DFT results

| Compound | Space group | System | Theory | Remark | Result |
|---|---|---|---|---|---|
| amorphous InGaZnO4 with a low mass density of 5.53 g cm⁻³ | - | Ga atom (neighbours O at 1.80, 1.85 and 1.96 Å; H at 1.56 Å; nearest metal Zn at 2.81 Å; 1.56 Å from the defect) at interstitial H (charge -1; as H on metal; nearest metals Ga at 1.6 Å, In at 2.5 Å, In at 2.5 Å, Zn at 2.6 Å and Ga at 2.6 Å) | HSE06 ΔSCF on r2SCAN geometries | not checked against measurements; a learned potential made the glass; usually not the lowest form at this charge; without the cell's charged background, about 0.2 eV higher per unit of positive charge | Ga 2p core-level binding energy shift relative to the Ga average in the defect-free film -0.47 eV |
| beta-gallium sesquioxide | - | substitutional sulfur on the oxygen site neighboring an oxygen vacancy defect, charge +2, on the O site with 4 Ga at 1.87 to 2.07 Å and the O site with 3 Ga at 1.84 to 1.94 Å, atom: Ga with 4 O at 1.84 to 2.16 Å and 1 S at 2.23 Å, 2.2 Å from the defect | PBEsol ΔSCF on r2SCAN geometries | such values missed their lab check, which had only other elements | Ga 2p XPS chemical shift vs. the equivalent site in the defect-free crystal 0.92 eV; Ga 2p core-level binding energy shift relative to the average over Ga sites in the perfect crystal 0.86 eV |
| CuAu-I ordered InGaAs2 | P-4m2 | vacancy of As next to a vacancy of Ga, In and Ga in alternate (001) planes (the real alloy is mostly random), charge 0, atom: Ga with 3 As at 2.41 Å, 3.1 Å from the defect | r2SCAN ΔSCF | such values missed their lab check, which had only other elements; one k-point can split like atoms by about 0.3 eV | Ga 2p core-level shift relative to the perfect crystal 0.43 eV; initial-state contribution to the Ga 2p core-level shift relative to the perfect crystal 0.57 eV; final-state contribution to the Ga 2p core-level shift relative to the perfect crystal -0.14 eV |
| zinc-blende gallium monoarsenide | F-43m, #216 | arsenic vacancy defect neighboring an interstitial hydrogen atom, charge 0, atom: Ga with 3 As at 2.40 to 2.41 Å, 2.9 Å from the defect | HSE06 ΔSCF on r2SCAN geometries | such values missed their lab check, which had only other elements; one k-point can split like atoms by about 0.3 eV | Ga 2p core-level shift relative to the perfect crystal 0.58 eV |
| amorphous indium-gallium oxide (1:2 In:Ga) | - | metal atom (of those within 4 Å) whose 1s level changes most at an O vacancy (charge +2) | LAK ΔSCF on r2SCAN geometries | not checked against measurements; a learned potential made the glass; without the cell's charged background, about 0.2 eV higher per unit of positive charge; some sites include a lasting rearrangement of the glass | Ga 2p core-level shift (CLS) averaged over 6 Ga sites and referenced to the mean Ga binding energy in the defect-free film 0.39 eV; Ga 2p CLS (min. of 6 Ga sites, site BE minus average Ga BE in the defect-free film) -0.43 eV; highest Ga 2p core-level shift among 6 Ga sites, relative to the mean Ga 2p binding energy of the defect-free film 1.00 eV |
| coherent epitaxial film of Al0.25Ga0.75N on the (0001) surface of GaN | - | Ga atom (bonded to 1 H at 1.84 Å and 4 N at 1.98 to 2.04 Å; bonded to the added H; 4.2 Å into the Al0.25Ga0.75N from the interface at the Ga face (0001) of GaN) (the lower in binding energy of 2 such) at interstitial H (charge -1; 4.8 Å into the Al0.25Ga0.75N from the interface at the Ga face (0001) of GaN) in a stack | PBEsol ΔSCF on HSE06 geometries | atoms' shifts narrowly missed their lab check; one small model of the interface; the alloy is an ordered stand-in | E_B(Ga 2p, with defect) − E_B(Ga 2p, same atom without defect) -0.68 eV; initial-state term of ΔE_B(Ga 2p) relative to the same atom in the defect-free model -0.69 eV; final-state relaxation contribution to the Ga 2p BE shift vs. the same atom with no defect 0.01 eV |
| a-InGaZnO (In:Ga:Zn = 2:1:2) | - | Ga atom (neighbours O at 1.85, 1.86 and 1.87 Å; H at 1.67 Å; nearest metal Zn at 3.08 Å; 1.67 Å from the defect) at an O vacancy holding one H (charge -1; as H on metal; the missing O was bonded to 2 Ga and 1 Zn; nearest metals Zn at 1.7 Å, Ga at 1.8 Å, Ga at 2.6 Å, Zn at 2.9 Å and In at 3.2 Å) | HSE06 ΔSCF on r2SCAN geometries | not checked against measurements; a learned potential made the glass; it may ionize in a larger cell; metals trap two of the electrons, and in HSE06 such forms are almost never as stable as charge +1; includes a lasting rearrangement of the glass; without the cell's charged background, about 0.2 eV higher per unit of positive charge | Ga 2p core-level binding energy shift relative to the Ga average in the defect-free film 0.20 eV |
| amorphous In-Ga-Zn oxide (In:Ga:Zn = 3:1:2) | - | Ga atom (neighbours O at 1.81, 1.85, 1.89 and 1.90 Å; nearest metal In at 3.29 Å), defect-free, quenched sample 5 | HSE06 ΔSCF on r2SCAN geometries | not checked against measurements; a learned potential made the glass | Ga 2p core-level binding energy shift relative to the Ga average in the defect-free film -0.02 eV |
| wurtzite GaN | P63mc | P on N's site next to a vacancy of N, charge -1, atom: Ga with 2 N at 1.99 Å, 1 P at 2.29 Å and 1 Ga at 2.49 Å, 1.7 Å from the defect | PBEsol ΔSCF on r2SCAN geometries | such values missed their lab check, which had only other elements | Ga 2p core-level shift relative to the perfect crystal -0.89 eV |
| amorphous indium-gallium oxide (1:1 In:Ga) | - | Ga atom (with a share of the trapped electrons; neighbours O at 1.86, 1.90 and 1.99 Å; nearest metal In at 2.55 Å; 1.61 Å from the defect) at an O vacancy (charge 0; the missing O was bonded to 1 In and 2 Ga; nearest metals Ga at 1.6 Å, In at 2.2 Å, Ga at 3.1 Å, Ga at 3.7 Å and In at 3.8 Å) | HSE06 ΔSCF on r2SCAN geometries | not checked against measurements; a learned potential made the glass | Ga 2p core-level binding energy shift relative to the Ga average in the defect-free film -0.39 eV |
| a-InGaZnO (In:Ga:Zn = 2:3:1) | - | Ga atom (with a share of the trapped electrons; neighbours O at 1.86, 1.91 and 1.92 Å; nearest metal Ga at 2.40 Å; 3.16 Å from the defect) at interstitial H (charge -1; as a hydroxyl; nearest metals Zn at 2.5 Å, Ga at 2.5 Å, Ga at 2.6 Å, Ga at 2.8 Å and Ga at 3.2 Å) | HSE06 ΔSCF on r2SCAN geometries | not checked against measurements; a learned potential made the glass; metals trap two of the electrons, and in HSE06 such forms are almost never as stable as charge +1; without the cell's charged background, about 0.2 eV higher per unit of positive charge | Ga 2p core-level binding energy shift relative to the Ga average in the defect-free film -0.88 eV |
| amorphous Al2O3 on an amorphous InGa3Zn2O8 substrate | - | Ga atom (bonded to 4 O at 1.86 to 1.93 Å; 2.0 Å from the defect's centre; 0.9 Å into the amorphous Al2O3 from the interface) at an O vacancy with added 2 H (charge +2; 0.9 Å into the amorphous InGa3Zn2O8 from the interface) in a stack | r2SCAN ΔSCF on HSE06 geometries | atoms' shifts narrowly missed their lab check; one small model of the interface; includes a wider rearrangement of the stack | E_B(Ga 2p, with defect) − E_B(Ga 2p, same atom without defect) 0.29 eV |
| SiO2/GaN (polar faces) | - | Ga atom (bonded to 3 N at 1.98 to 2.01 Å; 0.0 Å from the defect's centre; 0.6 Å into the GaN from the interface at the Ga face (0001) of GaN) at a Ga dangling bond (backed by three N) (charge 0; spin moment 1 μB; 0.6 Å into the GaN from the interface at the Ga face (0001) of GaN) in a stack | r2SCAN ΔSCF on HSE06 geometries | atoms' shifts narrowly missed their lab check; one small model of the interface; the mean of any spin-split line | E_B(Ga 2p, with defect) − E_B(Ga 2p, same atom without defect) 0.09 eV |
| a-InGaZnO (In:Ga:Zn = 4:1:1) | - | Ga atom (with a share of the trapped electrons; neighbours O at 1.86, 1.86 and 1.92 Å; nearest metal In at 2.61 Å; 2.62 Å from the defect) at an O vacancy holding one H (charge -1; as H on metal; the missing O was bonded to 3 In and 1 Ga; nearest metals In at 2.2 Å, In at 2.2 Å, Ga at 2.6 Å, In at 2.9 Å and In at 3.0 Å) | HSE06 ΔSCF on r2SCAN geometries | not checked against measurements; a learned potential made the glass; metals trap two of the electrons, and in HSE06 such forms are almost never as stable as charge +1; includes a lasting rearrangement of the glass; without the cell's charged background, about 0.2 eV higher per unit of positive charge | Ga 2p core-level binding energy shift relative to the Ga average in the defect-free film -0.24 eV |
| a-InGaZnO (In:Ga:Zn = 2:1:1) | - | Ga atom (neighbours O at 1.88, 1.92, 1.97 and 1.98 Å; H at 1.78 Å; nearest metal Zn at 3.04 Å; 1.78 Å from the defect) at interstitial H (charge -1; as H on metal; nearest metals Ga at 1.8 Å, In at 2.0 Å, Zn at 2.5 Å, In at 3.1 Å and Ga at 3.2 Å) | r2SCAN ΔSCF | not checked against measurements; a learned potential made the glass; usually not the lowest form at this charge; without the cell's charged background, about 0.2 eV higher per unit of positive charge | Ga 2p core-level binding energy shift relative to the Ga average in the defect-free film 0.02 eV |
| amorphous gallium-zinc oxide (5:1 Ga:Zn) | - | Ga atom (neighbours O at 1.79, 1.87, 1.87, 2.03 and 2.22 Å; nearest metal Ga at 3.11 Å), sample 1, generated by quenching, no defect introduced | HSE06 ΔSCF on r2SCAN geometries | not checked against measurements; a learned potential made the glass | Ga 2p core-level binding energy shift relative to the Ga average in the defect-free film -0.42 eV |
| a-InGaZnO (In:Ga:Zn = 1:3:2) | - | Ga atom (neighbours O at 1.77, 1.80 and 1.81 Å; nearest metal Ga at 2.83 Å; 2.32 Å from the defect) at an O vacancy (charge +2; the missing O was bonded to 2 Ga and 1 Zn; nearest metals Ga at 2.3 Å, Zn at 2.7 Å, Ga at 3.2 Å, Ga at 3.4 Å and Zn at 3.5 Å) | LAK ΔSCF on r2SCAN geometries | not checked against measurements; a learned potential made the glass; without the cell's charged background, about 0.2 eV higher per unit of positive charge | Ga 2p core-level binding energy shift relative to the Ga average in the defect-free film 0.82 eV |
| amorphous indium-gallium oxide (1:5 In:Ga) | - | Ga atom (neighbours O at 1.82, 1.83, 1.85 and 1.92 Å; nearest metal Ga at 2.80 Å; 2.62 Å from the defect) at interstitial H (charge +1; as a hydroxyl; nearest metals Ga at 2.4 Å, Ga at 2.6 Å, In at 2.7 Å, Ga at 2.9 Å and Ga at 3.6 Å) | r2SCAN ΔSCF | not checked against measurements; a learned potential made the glass; without the cell's charged background, about 0.2 eV higher per unit of positive charge | Ga 2p core-level binding energy shift relative to the Ga average in the defect-free film 0.19 eV |
| a-InGaZnO (In:Ga:Zn = 1:4:1) | - | Ga atom (neighbours O at 1.82, 1.87, 1.88 and 1.88 Å; nearest metal Ga at 2.87 Å; 3.72 Å from the defect) at interstitial H (charge +1; as a hydroxyl; nearest metals In at 2.5 Å, In at 2.7 Å, Ga at 3.0 Å, In at 3.2 Å and In at 3.3 Å) | HSE06 ΔSCF on r2SCAN geometries | not checked against measurements; a learned potential made the glass; without the cell's charged background, about 0.2 eV higher per unit of positive charge | Ga 2p core-level binding energy shift relative to the Ga average in the defect-free film 0.34 eV |
| amorphous In-Ga-Zn oxide (In:Ga:Zn = 5:1:6) | - | Ga atom (neighbours O at 1.81, 1.82 and 1.84 Å; H at 1.65 Å; nearest metal In at 3.10 Å; 1.65 Å from the defect) at an O vacancy holding one H (charge +1; as H on metal; the missing O was bonded to 1 In, 1 Ga and 1 Zn; nearest metals Ga at 1.8 Å, In at 2.0 Å, Zn at 2.8 Å, In at 3.4 Å and Zn at 3.7 Å) | r2SCAN ΔSCF | not checked against measurements; a learned potential made the glass; without the cell's charged background, about 0.2 eV higher per unit of positive charge | Ga 2p core-level binding energy shift relative to the Ga average in the defect-free film 0.46 eV |
| a-InGaZnO (In:Ga:Zn = 1:1:4) | - | nearest metal to an H on metal at an O vacancy holding one H (charge +1) | r2SCAN ΔSCF | not checked against measurements; a learned potential made the glass; without the cell's charged background, about 0.2 eV higher per unit of positive charge; some sites include a lasting rearrangement of the glass | Ga 2p core-level shift (CLS) averaged over 5 Ga sites and referenced to the mean Ga binding energy in the defect-free film 0.31 eV; Ga 2p CLS (min. of 5 Ga sites, site BE minus average Ga BE in the defect-free film) 0.09 eV; highest Ga 2p core-level shift among 5 Ga sites, relative to the mean Ga 2p binding energy of the defect-free film 0.59 eV; Zn 2p core-level shift (CLS) averaged over 6 Zn sites and referenced to the mean Zn binding energy in the defect-free film 0.36 eV; Zn 2p CLS (min. of 6 Zn sites, site BE minus average Zn BE in the defect-free film) 0.14 eV; highest Zn 2p core-level shift among 6 Zn sites, relative to the mean Zn 2p binding energy of the defect-free film 0.62 eV |
| amorphous In-Ga oxide (In:Ga = 2:1) | - | Ga atom (neighbours O at 1.84, 1.85, 1.85 and 1.95 Å; nearest metal In at 3.13 Å), defect-free, quenched sample 2 | LAK ΔSCF on r2SCAN geometries | not checked against measurements; a learned potential made the glass | Ga 2p core-level binding energy shift relative to the Ga average in the defect-free film 0.06 eV |
| a-InGaZnO (In:Ga:Zn = 1:3:6) | - | Ga atom (with a share of the trapped electrons; neighbours O at 1.84, 1.90 and 1.90 Å; nearest metal Ga at 2.34 Å; 2.94 Å from the defect) at interstitial H (charge -1; as a hydroxyl; nearest metals Ga at 2.4 Å, Zn at 2.5 Å, Zn at 2.6 Å, Zn at 2.7 Å and Ga at 2.9 Å) | HSE06 ΔSCF on r2SCAN geometries | not checked against measurements; a learned potential made the glass; metals trap two of the electrons, and in HSE06 such forms are almost never as stable as charge +1; includes a lasting rearrangement of the glass; without the cell's charged background, about 0.2 eV higher per unit of positive charge | Ga 2p core-level binding energy shift relative to the Ga average in the defect-free film -0.38 eV |
| amorphous HfO2 on an amorphous InGaZnO4 substrate | - | Ga atom (bonded to 4 O at 1.82 to 1.90 Å; 2.9 Å from the defect's centre; 6.9 Å into the amorphous InGaZnO4 from the interface) at an O vacancy (charge +2; 5.2 Å into the amorphous InGaZnO4 from the interface) in a stack | PBEsol ΔSCF on HSE06 geometries | atoms' shifts narrowly missed their lab check; one small model of the interface; includes a wider rearrangement of the stack; atoms move off their sites | core-level shift (CLS) of Ga 2p from its mean binding energy inside the pristine (defect-free) amorphous InGaZnO4 -0.02 eV; initial-state Ga 2p CLS vs. the mean line of the defect-free a-InGaZnO4 interior -0.03 eV; final-state contribution to the Ga 2p core-level shift relative to the mean line inside defect-free amorphous InGaZnO4 0.01 eV |
| a-InGaZnO (In:Ga:Zn = 2:2:1) | - | Ga atom (neighbours O at 1.86, 1.88, 1.89, 2.02 and 2.08 Å; nearest metal Ga at 3.03 Å; 2.83 Å from the defect) at interstitial H (charge +1; as a hydroxyl; nearest metals Ga at 2.5 Å, In at 2.7 Å, Ga at 2.8 Å, Zn at 2.8 Å and In at 2.9 Å) | HSE06 ΔSCF on r2SCAN geometries | not checked against measurements; a learned potential made the glass; without the cell's charged background, about 0.2 eV higher per unit of positive charge | Ga 2p core-level binding energy shift relative to the Ga average in the defect-free film 0.67 eV |
| amorphous In-Ga oxide (In:Ga = 3:1) | - | nearest metal to an H on metal at an O vacancy holding one H (charge -1; with two electrons trapped on metals) | HSE06 ΔSCF on r2SCAN geometries | not checked against measurements; a learned potential made the glass; without the cell's charged background, about 0.2 eV higher per unit of positive charge; most sites may ionize in a larger cell; some sites include a lasting rearrangement of the glass; most sites are probably less stable than at charge +1 | Ga 2p core-level shift (CLS) averaged over 5 Ga sites and referenced to the mean Ga binding energy in the defect-free film -0.03 eV; Ga 2p CLS (min. of 5 Ga sites, site BE minus average Ga BE in the defect-free film) -0.25 eV; highest Ga 2p core-level shift among 5 Ga sites, relative to the mean Ga 2p binding energy of the defect-free film 0.16 eV |
| SiO2 on the polar faces of Al0.25Ga0.75N | - | Ga atom (bonded to 1 O at 1.83 Å and 3 N at 1.99 to 2.01 Å; 0.5 Å into the Al0.25Ga0.75N from the interface at the metal face (0001) of Al0.25Ga0.75N) in a stack | r2SCAN ΔSCF on HSE06 geometries | atoms' shifts narrowly missed their lab check; one small model of the interface | Ga 2p BE shift (reference: mean peak position inside the Al0.25Ga0.75N) 0.23 eV |